First-principles data

With PBE0, we obtain for a defect pair of a Nb atom occupying a Hf lattice site and a N atom occupying an O lattice site in monoclinic HfO$_2$ in P2$_1$/c a transition level above valence band (+3/0) of 1.73 eV, a transition level above valence band (0/-1) of 4.71 eV and a transition level above valence band (-1/-2) of 5.28 eV.
With HSE06 hybrid DFT, we obtain for interstitial H in AgHg2BS4 in Pmn21 a transition level above valence band (+1/0) of 1.64 eV and a transition level below conduction band (+1/0) of 0.00 eV.
Calculations on a defect pair of interstitial H and an Ag atom occupying a Zn lattice site in cubic ZnS with HSE06 hybrid DFT yield a transition level above valence band (+1/0) of 0.07 eV, a transition level below conduction band (+1/0) of 3.30 eV, a transition level above valence band (0/-2) of 3.01 eV and a transition level below conduction band (0/-2) of 0.36 eV.
Calculations on a P atom occupying a C lattice site in 21R-SiC in R3m (Wyckoff position 3a (0, 0, 0.13)) with HSE06 hybrid DFT yield a transition level above valence band (+1/0) of 2.67 eV and a transition level below conduction band (+1/0) of 0.07 eV. As measured, SiC (4H, P63mc) has a defect level below the conduction band of 53 meV (for P, donor, hexagonal site, electrical measurements) and a defect level below the conduction band of 53 meV (for P, donor, dopant activation energy, ion-implanted).
Calculations on a defect pair of interstitial H and a Li atom occupying a Ga lattice site in wurtzite GaN in P6$_3$mc with HSE06 hybrid DFT yield a transition level above valence band (+1/0) of 0.08 eV, a transition level below conduction band (+1/0) of 3.12 eV, a transition level above valence band (0/-1) of 0.55 eV and a transition level below conduction band (0/-1) of 2.65 eV.
Calculations on a vacancy on the I sublattice in PtI$_3$ in C2/c (crystallographic site 8f, atomic coordinates (0.13, 0.43, 0.14)) with DD-RSH-CAM yield a transition level above valence band (0/-1) of 0.62 eV and a transition level below conduction band (0/-1) of 0.35 eV.
Calculations on F on O's site next to N on O's site in ZrSiO4 in I41/amd with PBE0 (remark: the host may rearrange around F_O–N_O(-2)) yield a transition level above valence band (0/-2) of 6.21 eV.
Calculations on an As atom occupying a Se lattice site in RhSbSe in P2$_1$3 with HSE06 hybrid DFT yield a transition level above valence band (0/-1) of 0.00 eV and a transition level below conduction band (0/-1) of 1.19 eV.
Calculations on Li on Zn's site in ZnInGaO4 in Cmcm with r2SCAN with HSE06 band edges (remark: further charges may be stable) yield a transition level above valence band (0/-1) of 1.19 eV and a transition level below conduction band (0/-1) of 1.55 eV.
Calculations on a F atom occupying a S lattice site in SrS$_2$ in I4/mcm with DD-RSH-CAM (remark: further charges may be stable) yield a transition level above valence band (0/-1) of 0.52 eV and a transition level below conduction band (0/-1) of 2.48 eV.
With r2SCAN with HSE06 band edges, we obtain for C on N's site in GaAl7N8 in Cm (site 2a at 0.81 0 1) a transition level above valence band (0/-1) of 1.79 eV and a transition level below conduction band (0/-1) of 3.44 eV.
With r2SCAN+rVV10 with HSE06 band edges, we obtain for antisite Hg on the Te sublattice in ordered Mg$_{0.25}$Hg$_{0.75}$Te in P$\bar{4}$3m a transition level above valence band (+2/0) of 0.53 eV and a transition level below conduction band (+2/0) of 0.23 eV.